Calculated properties

TiAlN2 in I41/amd, Cr on Al's site, an ordered alloy by optB86b-vdW on r²SCAN geometries (remark: not checked against measurements) → solution energy (against bulk Cr and bulk Al) 0.90 eV
reaction Ir(CH2CHCHCH2)(Cp)* + O* → Ir(cyclo[CCHCHCHCH])(CH2CHCHCH2)* + OH* on Ir(211) precovered with 7.7 O per nm², 1.82 nm² cell by r²SCAN+rVV10//rev-vdW-DF2 (remark: the same calculation in rev-vdW-DF2 missed its lab check on clean surfaces' barriers) → activation barrier from the separately adsorbed reactants 0.80 eV
purple gold (AuAl2) in Fm-3m, O at a vacancy of Au near Au on Al's site by RPBE + defect scattering theory (remark: not checked against measurements; spin-orbit coupling would change it) → residual resistivity in the dilute limit 18.2 μΩ cm per at.%
fully strained Si0.5Ge0.5 epilayer on (001)-oriented silicon, Si atom (bonded to 4 Si at 2.34 to 2.43 Å; 2.3 Å from the defect's centre; 2.0 Å into the Si from the interface) at a Si vacancy (charge -1; spin moment 1 μB; 3.4 Å into the Si from the interface) in a stack by PBEsol ΔSCF on HSE06 geometries (remark: atoms' shifts narrowly missed their lab check; one small model of the interface; the mean of any spin-split line; atoms move off their sites; the frozen core made Si's shifts 12% too large in test molecules) → core-level Si 2p binding-energy shift (relative to the same atom without the defect) -0.34 eV
hydroxylated rutile-SnO2(110) carrying 4.7 terminal OH nm⁻² and 4.7 bridging OH nm⁻², reaction O-H* + Ti(NMe2)4 → O-Ti(NMe2)3* + HNMe2 (first ligand exchange), 1.29 nm² cell by HSE06-D3(BJ)//r²SCAN+rVV10 (remark: not checked against measurements; charge probably enters the slab's conduction band, so it's sensitive to the k-mesh and method; sensitive to the slab's thickness) → adsorption energy before reaction (negative if bound) -0.91 eV
wurtzite ZnO with 50% Ca on the cation sublattice, stress-free, one quasi-random Zn24Ca24O48 cell by r²SCAN+rVV10 (remark: not checked against measurements) → electromechanical coupling kt² 31.9 %
cleavage of the Si-O bond of SiF2-O by HF with H3O⁺ in aqueous solution, ring SiF2O(SiH2O) (cluster model of strained SiO2), 3 further explicit waters, etchant at 1 mol/L, its parts already together, associative path by ωB97M-V/SMD//B3LYP-D4 (remark: this method missed its lab check; in ωB97M-V/SMD it lies below a neighboring minimum, so is no barrier from that side) → Gibbs energy of the first transition state relative to the separated reactants (Si-F forms and H transfer, 25 °C) 32.5 kJ/mol, Gibbs energy of the second transition state relative to the separated reactants (Si-O breaks and H transfer, 25 °C) -41.2 kJ/mol
GaF3 + HN(CH3)2 → Ga(N(CH3)2)F2 + HF (protonolysis, gas phase) by r²SCAN-D4//ωB97X-D3(BJ) → reaction enthalpy at 298 K 23.6 kJ/mol
amorphous 10:1:1 indium-gallium-zinc oxide, O atom (bonded to 2 In and 1 Zn; 3.24 Å from the defect) at an O vacancy holding one H (charge -1; as H on metal; the missing O was bonded to 4 In; nearest metals In at 2.0 Å, In at 2.0 Å, In at 2.5 Å, In at 2.5 Å and Zn at 3.4 Å) by DFT (r2SCAN) (remark: such values missed their lab check; a learned potential made the glass; it may ionize in a larger cell; metals trap two of the electrons, and in HSE06 such forms are almost never as stable as charge +1) → quadrupole coupling C_Q of ¹⁷O 4.09 MHz, field-gradient asymmetry η 0.58
gas-phase reaction MnCp2 + NH3 → MnCp(NH2) + CpH by PBE0-D3(BJ) (remark: not checked against measurements; a ground state's spin is unsure) → reaction entropy at 298 K and 1 bar 36 J/(mol K)
amorphous 2:1:3 indium-gallium-zinc oxide, In atom (neighbours O at 2.02, 2.03, 2.18, 2.22 and 2.28 Å; nearest metal In at 3.23 Å; 2.66 Å from the defect) at interstitial H (charge +1; as a hydroxyl; nearest metals Zn at 2.4 Å, In at 2.7 Å, In at 2.7 Å, Zn at 2.9 Å and Zn at 3.0 Å) by HSE06 ΔSCF on r²SCAN geometries (remark: not checked against measurements; a learned potential made the glass; without the cell's charged background, about 0.2 eV higher per unit of positive charge) → core-level In 3d binding-energy shift (relative to its element's mean in the defect-free film) 0.11 eV
θ-Al2O3 in C2/m, Si on Al's site next to a vacancy of O, charge 0, spin 1/2, on the Al site with 4 O at a mean 1.77 Å and the O site with 3 Al at a mean 1.79 Å, about C1 symmetry, nucleus: O with 4 Al at 1.79 to 2.01 Å, 2.01 Å from the atom with the most spin by PBEsol on HSE06 geometries → isotropic ¹⁷O hyperfine coupling a -54.4 MHz, axial ¹⁷O hyperfine coupling b (A∥ = a + 2b) -4.86 MHz, quadrupole coupling eQVzz/h of ¹⁷O -1.10 MHz, net spin on the atom (in its Voronoi cell) 0.047 electrons
Si2N2O in Cmc21, F on O's site next to F on O's site, charge -1, spin 1/2, about Cs symmetry, nucleus: Si with 3 N at 1.74 to 1.77 Å, 2.94 Å from the atom with the most spin, mean of 2 alike by DD-PBE0 on HSE06 geometries (remark: this charge is never the stable one) → net spin on the atom (in its Voronoi cell) 0.024 electrons
amorphous InGaZnO4 quenched at 3 K/ps, random O atom, defect-free by LAK with a full core hole on r²SCAN geometries (remark: such values missed their lab check; a learned potential made the glass) → centroid of the O K-edge absorption (over 528 to 548 eV, with 1 eV broadening, calibrated to ZnO's measured peak, mean over the 5 sites where it's bonded to 2 In, 1 Ga and 1 Zn) 538.35 eV, centroid of the O K-edge absorption (over 528 to 548 eV, with 1 eV broadening, calibrated to ZnO's measured peak, mean over the 3 sites where it's bonded to 2 In and 2 Zn) 538.30 eV, centroid of the O K-edge absorption (over 528 to 548 eV, with 1 eV broadening, calibrated to ZnO's measured peak, mean over the 3 sites where it's bonded to 3 In and 1 Zn) 538.19 eV, centroid of the O K-edge absorption (over 528 to 548 eV, with 1 eV broadening, calibrated to ZnO's measured peak, mean over the 7 sites where it's bonded to 1 In and 2 Ga) 538.63 eV, centroid of the O K-edge absorption (over 528 to 548 eV, with 1 eV broadening, calibrated to ZnO's measured peak, mean over the 8 sites where it's bonded to 1 In, 1 Ga and 1 Zn) 538.49 eV
wurtzite GaN in P63mc, Ni on Ga's site, charge -1, 2 unpaired electrons, no free-carrier scattering, 1e20 defects/cm³ by HSE06 (partly with r²SCAN force constants) + T-matrix and Boltzmann transport (remark: the same calculation in r2SCAN missed its lab check on dopants that give free carriers; leaves out scattering by the defect's spin or reorientation; from a small supercell, whose images affect the defect strongly) → mean phonon-defect scattering rate from the mass change alone (1 THz) 0.0011 ns⁻¹, mean phonon-defect scattering rate from the mass change alone (1.5 THz) 0.0056 ns⁻¹, mean phonon-defect scattering rate from the mass change alone (2 THz) 0.018 ns⁻¹, mean phonon-defect scattering rate from the mass change alone (3 THz) 0.11 ns⁻¹, mean phonon-defect scattering rate from the mass change alone (4 THz) 0.52 ns⁻¹, mean phonon-defect scattering rate from the mass change alone (6 THz) 3.9 ns⁻¹
hydroxylated α-cristobalite SiO2(101) (single silanols, 4.9 OH/nm²), reaction O-H* + Pd(acac)2 → O-Pd(acac)* + Hacac (first ligand exchange), 1.63 nm² cell by r²SCAN+rVV10 → H-O distance at the transition state (a bond that the reaction forms) 1.58 Å, Pd-O distance at the transition state (a bond that the reaction forms) 2.37 Å, O-H distance at the transition state (a bond that the reaction breaks) 1.00 Å, Pd-O distance at the transition state (a bond that the reaction breaks, shorter of two) 2.01 Å, Pd-O distance at the transition state (a bond that the reaction breaks, longer of two) 2.47 Å
aqueous conversion of [ReO3(C2H4O2)(OH)] (trigonal bipyramidal, singlet, ligand bound by 1 carboxyl O, protonated at carboxyl O) to [ReO3(C2H3O2)(H2O)] (octahedral, singlet, ligand bound by 2 carboxyl O), balanced by liquid water; ligand, in any protonation state: acetate by ωB97M-V/SMD//B3LYP-D4 with 12 explicit outer waters and a learned potential's vibrations (remark: not checked against measurements; unsure by about 10 kJ/mol) → standard Gibbs energy change at 25 °C 4.0 kJ/mol
H-covered In0.5Ga0.5P(001) 2×2 surface, band of the bend of PH bonded to Ga, In and P (the higher in wavenumber of 2 such; one mode per cell) at the reacting site before the step PH3(g) + H* → PH2* + H2(g) (at a surface P atom; with one H on each dimer), 1.3 nm² cell by r²SCAN+rVV10 (remark: not checked against measurements) → infrared intensity (per cell, field normal to the surface) 0.1 km/mol
diamond-cubic germanium in Fd-3m, Sb–vacancy pair, at the measured lattice, charge 0, spin 1/2, about Cs symmetry, nucleus: Ge with 3 Ge at 2.47 to 2.57 Å, 3.64 Å from the atom with the most spin, mean of 2 alike by hybrid DFT (HSE06) (remark: the isotropic part lacks core polarization) → isotropic ⁷³Ge hyperfine coupling a -13.2 MHz, axial ⁷³Ge hyperfine coupling b (A∥ = a + 2b) -0.44 MHz
luzonite Ga3AlAs4 in P-43m, P on the Ga site, an ordered alloy by G₀W₀@r²SCAN + r²SCAN relaxation energies (remark: not converged with the cell's size; not checked against measurements) → transition level above valence band (+2/+1) 0.77 eV, transition level above valence band (+1/0) 1.08 eV
the reactant complex of the gas-phase protolysis Mo((CH3)3CN)2(N(CH3)2)2 + H2O2 → Mo((CH3)3CN)2(N(CH3)2)(OOH) + HN(CH3)2, singlet by ωB97X-D3(BJ) → Mo-N distance (bond that the reaction breaks) 2.00 Å, Mo-N Mayer bond order (bond that the reaction breaks) 0.70, H-O distance (bond that the reaction breaks) 0.99 Å, H-O Mayer bond order (bond that the reaction breaks) 0.88, Mo-O distance (bond that the reaction forms) 3.68 Å, Mo-O Mayer bond order (bond that the reaction forms) 0.06
bare Ni(111) surface, ordered monolayer of the thiol C11H24S (R-SH → RS* + ½ H2, R = undecyl), 3.85 molecules per nm², 1 per cell by rev-vdW-DF2 → number of gauche bonds in the tails 0 per cell, mean number of bonds to the surface 3 per molecule, mean bond length from the molecule's S to the surface's Ni 2.18 Å
clean Cu(111) surface, one impact of a neutral 50 eV Ar atom, incident at 30° from the normal, on a line that passes 0.53 Å from Cu at the top and 1.92 Å from Cu at the top, slab at 0 K by r²SCAN molecular dynamics (remark: not checked against measurements; one trajectory, not a mean) → number of the slab's bonds left broken (between the atoms that remain, after relaxing) 24, number of new bonds in the slab (between the atoms that remain, after relaxing) 18
bare InAs(110) surface, reaction SbH3(g) → SbH2* + H* (dissociative adsorption; SbH2 goes to the In atom and H to the As atom) at two bonded surface atoms (bare In and bare As), 1.57 nm² cell by r²SCAN+rVV10 → Bader charge of the reacting As atom at the transition state -0.59 e, Bader charge of the reacting In atom at the transition state 0.77 e, Bader charge of the reacting Sb atom at the transition state 0.58 e, Bader charge of the reacting H atom at the transition state -0.18 e